Compound, Space group, System, Method, Thermoelectric power at 300 K and a carrier density of 1e+18 cm⁻³ [μV K⁻¹], Thermoelectric power at 300 K and a carrier density of 1e+19 cm⁻³ [μV K⁻¹], Thermoelectric power at 300 K and a carrier density of 1e+20 cm⁻³ [μV K⁻¹], Thermoelectric power at 300 K and a carrier density of 1e+21 cm⁻³ [μV K⁻¹]
barium aluminum tantalate, "Fm-3m, no. 225", electron transport, HSE06 + spin-orbit coupling, -570, -374, -191, -76
Ba3In2O5Cl2, "I4/mmm, no. 139", positive charge carriers (holes), r2SCAN + spin-orbit coupling, 562, 364, 167, 25